DFT results

At the harmonic transition-state theory on optB88-vdW//rev-vdW-DF2 level, Si<sub>2</sub>H<sub>6</sub>* → SiH<sub>3</sub>SiH<sub>2</sub>* + H* on the Si-terminated NiSi<sub>2</sub>(111) surface with 5.2 CH<sub>2</sub>CHCH<sub>2</sub>/nm² preadsorbed (A = 1.15 nm²) (remark: the same calculation in rev-vdW-DF2 missed its lab check on clean surfaces' barriers; the surface itself rearranges; the layer rearranges into a higher form than its reference, and a lower one may exist; the layer has a lower arrangement that the search missed; counts from the reactant's rearranged layer; the search may have missed a lower arrangement of the layer) shows a log10 of the reverse reaction rate per site in s⁻¹ at unit coverages and 300 °C of -0.5.

At the harmonic transition-state theory on RPBE//rev-vdW-DF2 level, the reaction AlH(CH3)2* → Al(CH3)2* + H* on Al/Ni-terminated NiAl(110) precovered with 3.0 Me-amd per nm² (1.64 nm² cell, Me-amd: N,N'-dimethylacetamidinate) shows a log10 of the reverse reaction rate per site in s⁻¹ at unit coverages and 300 °C of 6.7 and a log₁₀ of the reaction probability per gas-surface collision at 300 °C, without blocking by the layer of -19.2.